DFT results

Compound  Symmetry  System  Functional  Result
GeO  R3  -  r2SCAN  atomic volume 15.1 A^3/atom
Th2BiLa2O3NTe  Pm  temperature: 300  r2SCAN  lattice thermal conductivity along the most conductive direction at room temperature (BTE, r2SCAN) 8.03 W m-1 K-1; isotropic average of the lattice thermal conductivity tensor at room temperature without isotopic disorder (phonon Boltzmann equation, r2SCAN meta-GGA) 5.36 W m-1 K-1; four-phonon scattering rate of heat-carrying phonons normalized to their total rate at room temperature (Boltzmann equation, r2SCAN functional) 9.0 %; phonon mean-free-path at a normalised accumulated thermal conductivity of 0.5 at room temperature (Peierls–Boltzmann equation, r²SCAN) 27.3 nm; phononic thermal conductivity κph parallel to the crystallographic a axis at room temperature from the BTE at the r2SCAN level 6.06 W m-1 K-1; κ_lat,b (300 K, BTE, r2SCAN) 8.03 W m-1 K-1
thallium metaphosphate (TlPO3)  P-421c  -  r2SCAN  theoretical band gap 3.86 eV
PtBa2Te  Fm-3m  temperature: 600, bands: hse06, carriers: electrons, doping: 19  perturbation theory (r²SCAN)  high-frequency dielectric constant ε∞ used in the AMSET calculation 11.3
Zr5KN6  P-3m1  -  PBEsol  ρel-ph (T = 300 K, lowest-resistivity direction) 32.60 μΩ-cm; ratio of the largest to the smallest principal resistivity 57.16; electron-phonon resistivity at 77 K in the Ziman approximation 4.40 μΩ-cm; temperature coefficient of the phonon-limited resistivity at room temperature 0.429 % per K; electron mean free time in the Drude model at room temperature 5.4 fs; Drude plasma frequency ωp from PBEsol 4.34 eV
Ti2ScB2N2  P-3m1  -  r2SCAN  theoretical band gap 0.00 eV
Ge7S8  Imm2  -  r²SCAN+D4  crystallographic density Dx 3.40 g/cm3
AsS2  P-3m1  spin-orbit: if heavy  anisotropic Eliashberg theory in r²SCAN  r2SCAN superconducting critical temperature from the anisotropic Eliashberg equations with any spin–orbit coupling (SOC) correction applied 9.1 K